Computed values

formula; space group; case; method; remark; result
gaseous Si(NsBu2); -; name: (di-sec-butylamido)silicon; binary-encounter-Bethe (BEB) theory on G0W0 levels//ωB97X-D3(BJ); this method missed its lab check; peak total electron-impact ionization cross section 29.9 Å²
SiH3Cl on Ni/Si-terminated NiSi(111) with preadsorbed Cp (1.9 nm⁻²); -; 1.54 nm² of surface per periodic cell; optB88-vdW//rev-vdW-DF2; "the same calculation in rev-vdW-DF2 missed its lab check on clean surfaces; an adsorbed state may be short-lived"; adsorption energy (negative if bound) -0.45 eV
Mo3Si; Pm-3n; Cr3Si-type structure, in shear on (001) along [010], other stresses relaxed; DFT-r2SCAN; past the first instability in r2SCAN; "distance between the Mo-Si neighbours that the load stretches most (at 31.5% shear strain) 3.299 Å; distance between the Mo-Si neighbours that the load stretches most (at 35% shear strain) 3.372 Å; distance between the Mo-Si neighbours that the load stretches most (at 38.5% shear strain) 3.438 Å; distance between the Mo-Si neighbours that the load stretches most (at 42% shear strain) 3.484 Å"
Y2Si2O7 glass; -; reaction Si-O + HF → Si-F + H-O of one molecule with one Si-O bond, at one 1.57 Å bond between the attacked Si (bonded to 4 O) and the leaving O (bonded to 1 Si and 2 Y, at 125° and 140° to the bond), selected for its low transition state; r2SCAN on r2SCAN+rVV10 geometries; "the same calculation in r2SCAN+rVV10 missed its lab check on reaction energies; a learned potential made the glass; other bonds change too; the search is unsure in glasses with a metal; the attacked bond doesn't fully break"; reaction energy (from the free gas and the empty glass, negative if favourable) -0.26 eV
gaseous Sn(iPr)(NMe2)3; -; name: tris(dimethylamido)(isopropyl)tin; G0W0@ωB97X-D3(BJ)//ωB97X-D3(BJ); -; binding energy of occupied level 1 (counted from the highest, with levels of like energy grouped) 7.8 eV
isolated slab with 6 metal-atom layers built from bulk P21/c HfO2 in the (111) orientation; -; clean, 1 Ti-for-Hf substitution per surface cell of 49 Å², dopants in the outermost cation layer; r2SCAN on r2SCAN+rVV10 geometries; not checked against measurements; "solution energy (taking up rutile TiO2 and giving off monoclinic HfO2) -0.017 eV per Ti; change on doping in the vacuum-level step (face near the dopants minus far face) 0.26 eV"
bilayer of GaSe-type GaInTe2 (Te-Ga-In-Te from the bottom) midway between AbbA BccB and AbbA CaaC stacking; -; stacking listed bottom to top, anions in uppercase; HSE06-D3(BJ) on r2SCAN+rVV10 geometries; "not checked against measurements; sensitive to the layer spacing, which this method didn't relax"; energy relative to AbbA BccB stacking 39.74 meV per unit cell
cassiterite (SnO2); -; C_O, total magnetization (μB): 0 for q = +4, 1 for q = +3, metastable minimum for q = +3; DFT-HSE06; "it has rearranged away from the named sites; one charge is never the lowest (negative U); the same atoms are lower as another defect; an unsure charge correction; from an extrapolated curve; such values missed their lab check"; "relaxation energy (charge +3, from the geometry of charge +4) 0.74 eV; Huang Rhys factor (charge +3, from the geometry of charge +4) 28"